First-principles data

With r2SCAN+rVV10, we obtain for the reaction Al-N + HCl → Al-Cl + H-N of one molecule with one Al-N bond in amorphous phase of Al3O3N (at one 1.84 Å bond picked as typical, with the attacked Al bonded to 1 O and 3 N, and the leaving N to 4 Al at angles of 102°, 107° and 118° to the bond, in the product) (remark: a learned potential made the glass; other bonds change too; the molecule falls apart with no barrier; the attacked bond doesn't fully break) a Bader charge on Al at the site of attack of 2.43 e, a Bader charge on the leaving N atom of -2.02 e, a net atomic charge of the molecule's Cl from Bader analysis of -0.87 e and a q_Bader(transferred H) of 0.41 e. Calculations on the reaction Al-O + HCl → Al-Cl + H-O of one molecule with one Al-O bond in amorphous phase of Al2SiO5 (at one 1.75 Å bond picked as typical, with the attacked Al bonded to 4 O, and the leaving O to 1 Si and 2 Al at angles of 116° and 150° to the bond, in the product) with r2SCAN+rVV10 (remark: a learned potential made the glass; other bonds change too; the attacked bond doesn't fully break) yield a Bader charge on Al at the site of attack of 2.48 e, a Bader charge on the leaving O atom of -1.57 e, a net atomic charge of the molecule's Cl from Bader analysis of -0.82 e and a q_Bader(transferred H) of 0.67 e.